Computed values

[PET-OMAD-S (machine-learned potential)] BaSr3Pd (I4mm): average volume per atom = 45.0 Å³/atom
[HSE06] ScZr4N (P-1), V_N^{×} defect, supercell size: 36 atoms: DOS within ~0.4 eV of EF = 0.666 states/eV per atom
[r²SCAN] RuCuAl4 (I4/mmm), Co substituting for Ru, 1 in 4: DOS within ~0.4 eV of EF = 0.437 states/eV per atom
[GGA-PBEsol] BaBe2N2 (I4/mcm), (101) surface plane, 9.3 Å slab: theoretical bandgap energy = 1.54 eV
[LDA] ZrVSnSe6 (Cm), 2D sheet, 1-layer-thick film: electron work function = 5.68 eV
[GGA-PBEsol] La2ScZrAs4 (P2/m), La_Sc^{×} defect, 32 atoms per supercell, pure elements as reference: defect formation enthalpy ΔHf = 0.24 eV
[vdW-DF-C09] Rh2NiGe (Fm-3m), (110) surface, 6.2 Å film: DOS within ~0.2 eV of EF = 1.222 states/eV per atom, near-EF spin polarization = -34.55 %, largest local spin magnetic moment μ_spin = 0.703 μ_B
[rVV10] NbWV2S8 (Pmm2), Vac_S^{×} defect (next to 1 V and 2 W), supercell size: 24 atoms: DOS within ~0.4 eV of EF = 0.495 states/eV per atom, near-EF spin polarization = -11.49 %, net magnetic moment of the simulation cell (spin only) = 4.302 μ_B, largest local spin magnetic moment μ_spin = 0.988 μ_B
[GGA-PBEsol] AuSn4, (010) film, about 12 Å thick, with Ge for the outermost Sn (remark: doubtful): DOS within ~0.2 eV of EF = 0.458 states/eV per atom
[BLYP] trigonal tellurium (P3_121), (0001) surface plane, 4.0 Å slab (remark: doubtful): electron work function = 3.76 eV; vs lab value: Te (P3121): work function 4.73 eV (approximate, photoelectric threshold)
[r²SCAN] RhPtGe2 (Pmn2_1): lattice parameter a = 3.627 Å, cell parameter along the b axis = 5.555 Å, lattice parameter c = 6.242 Å, ρ = 11.70 g cm⁻³, mean NN distance = 2.470 Å, minimum distance between any two atoms = 2.458 Å
[HSE06] Cd5SSe4 (I-4), (100) surface, 9.5 Å film: E_vac − E_CBM = 4.47 eV
[LDA] Zr5Ti3Se8 (Cm): DOS within ~0.4 eV of EF = 0.517 states/eV per atom
[HSE06] K2Li3Br5 (C2/m), (010) surface plane, 8.4 Å slab: theoretical bandgap energy = 5.35 eV
[vdW-DF-C09] Ti8In (I4/mmm), (001) surface plane, 7.8 Å slab: electron work function = 3.29 eV
[optB88-vdW] Zr6RuIn (R-3), (10-10) surface plane, 4.7 Å slab: electron work function = 3.71 eV